Crystal	Case	Functional	Remark	Result
amorphous SiO2 with 4.1 OH/nm²	band of the bend of OH bonded to Hf and Si (one mode per cell) at the reacting site before the step O-H* + O-HfI3* → (O)2HfI2* + HI (earlier: HfI4 binds at O-H and loses I as HI), 1.5 nm² supercell	rev-vdW-DF2	such values missed their lab check in r2SCAN+rVV10; one small patch, and a learned potential made the glass	harmonic frequency ω 1209 cm-1
amorphous In-Ga-Zn oxide (In:Ga:Zn = 3:2:1)	O atom (bonded to 1 In and 2 Ga; 2.68 Å from the defect) at an O vacancy holding two H (charge 0; as two H on metals; the missing O was bonded to 2 In and 2 Ga; nearest metals Ga at 1.6 Å, Ga at 1.9 Å, In at 2.9 Å, In at 3.4 Å and In at 3.5 Å)	DFT-r2SCAN	such values missed their lab check; a learned potential made the glass; includes a lasting rearrangement of the glass	oxygen-17 quadrupolar coupling C_Q 4.48 MHz; EFG asymmetry parameter η 0.67
α-alumina	pair made of a Ca substitutional on Al and a Si substitutional on Al, charge state -1, total spin 1/2, approximate point group C1	DD-PBE0 on HSE06 geometries	this charge is never the stable one	integrated spin density summed over all Al sites 0.03 electrons; integrated spin density summed over all Ca sites 0.00 electrons; integrated spin density summed over all O sites 0.45 electrons; integrated spin density summed over all Si sites 0.52 electrons
B-niobium pentoxide	Ar at an interstitial site	DFT-r2SCAN	the guest may have taken a host atom's site	d_min(Ar–O), q = +3 2.53 Å; d_min(Ar–O), q = +2 2.51 Å